First-principles data

Compound, Space group, Theory, Drude plasma energy ħΩ_p [eV], Fermi-surface rms average of vF [×10⁵ m/s], ρ0 × λ [×10⁻¹⁶ Ω m²], Lowest Drude plasma frequency [eV], Maximum plasma frequency [eV], ρ × λ (best axis) [×10⁻¹⁶ Ω m²]
Al2 Ba1 Ge2 Li2, "R-3m, #166", r2SCAN meta-GGA, 2.05, 4.86, 60.3, 1.68, 2.22, 49.6